CoCsI4Na (#4) by r2SCAN+rVV10 → E_form -1.04 eV/atom
HgLuSn (#189) by r²SCAN → E_form -0.32 eV/atom